Relaxed structures from a DFT study of the gas-phase ligand exchange Cu(iPr-amd) + SiH2Cl2 → CuH + SiHCl2N(C(CH3)(NCH(CH3)2))(CH(CH3)2); iPr-amd: N,N'-diisopropylacetamidinate

They can include metastable forms and fragments. Learned potentials proposed many of the starting structures.

The products' complex (8 C, 2 Cl, 1 Cu, 19 H, 2 N and 1 Si atoms, singlet), relaxed in ωB97X-D3(BJ):
33
pbc="F F F"
Cu 1.619 0.658 1.325
C -2.02 -0.489 -0.552
H -1.986 -1.078 -1.477
H -2.615 -1.059 0.18
H -2.533 0.463 -0.749
C -0.632 -0.293 0.003
N 0.374 -1.175 -0.44
C 0.672 -1.191 -1.897
H -0.068 -1.832 -2.413
C 0.6 0.229 -2.462
H -0.404 0.67 -2.377
H 0.868 0.219 -3.529
H 1.308 0.882 -1.927
C 2.066 -1.767 -2.139
H 2.156 -2.811 -1.805
H 2.283 -1.756 -3.217
H 2.826 -1.159 -1.623
N -0.298 0.572 0.878
C -1.27 1.482 1.498
H -2.295 1.11 1.339
C -0.997 1.53 2.999
H -1.709 2.205 3.496
H 0.025 1.896 3.189
H -1.088 0.53 3.447
C -1.122 2.854 0.841
H -1.81 3.579 1.301
H -0.091 3.22 0.966
H -1.336 2.804 -0.238
Cl 0.215 -2.163 2.471
Si 1.071 -2.333 0.629
H 2.528 -2.305 0.744
H 3.108 0.722 1.586
Cl 0.555 -4.213 -0.046

The reactants' complex (8 C, 2 Cl, 1 Cu, 19 H, 2 N and 1 Si atoms, singlet), relaxed in ωB97X-D3(BJ):
33
pbc="F F F"
Cu 2.046 -0.488 1.142
C -1.148 -0.531 -1.506
H -0.648 -0.768 -2.458
H -1.742 -1.409 -1.216
H -1.842 0.297 -1.671
C -0.134 -0.231 -0.418
N 0.691 -1.168 -0.017
C 0.561 -2.57 -0.415
H 0.133 -2.643 -1.428
C 1.957 -3.188 -0.456
H 2.604 -2.647 -1.163
H 1.915 -4.245 -0.759
H 2.422 -3.142 0.545
C -0.349 -3.31 0.568
H -1.355 -2.864 0.595
H -0.448 -4.373 0.294
H 0.069 -3.249 1.585
N -0.093 0.993 0.163
C -0.487 2.162 -0.665
H -0.461 1.837 -1.716
C -1.903 2.675 -0.376
H -2.191 3.427 -1.129
H -1.969 3.148 0.613
H -2.641 1.859 -0.406
C 0.556 3.276 -0.55
H 0.308 4.092 -1.247
H 0.592 3.699 0.465
H 1.559 2.897 -0.796
Cl 2.367 1.543 1.914
Si 0.153 1.216 2.05
H -0.286 -0.186 2.226
H -0.554 2.499 1.992
Cl 0.319 1.392 4.239
